DFT results

Ga2 Sb1 Se1 (space group P-3m1) was studied in r2SCAN+D4, where its formation energy equals -0.34 eV/atom. Ge1 Te1 Ti1 (space group P4/nmm) was studied in r2SCAN, where its bulk modulus equals 41 GPa.